With PBEsol, we obtain for ordered AlP₀.₇₅As₀.₂₅ [I4̄2m] (biaxially strained by +0.5% in the (001) plane) (remark: without LO-TO splitting) a highest zone-center phonon frequency of 426 cm-1.

With PBEsol, we obtain for a 2D slab of VS₂ (+0.8% in-plane biaxial strain) (remark: doubtful: a missing or small moment may come from starting with too little spin, or none) a density of states within about 0.2 eV of the Fermi level of 0.781 states/eV per atom.

Calculations on monoclinic In₂Ge₂O₇ (+1.8% [100]/[010] shear strain) with PBE yield a mean electron effective mass of 0.24 m_e.

Calculations on ordered GaP₀.₂₅Sb₀.₇₅ [P4̄m2] with PBEsol yield a lowest optical phonon at the zone centre (negative if imaginary) of 43.28 cm⁻¹.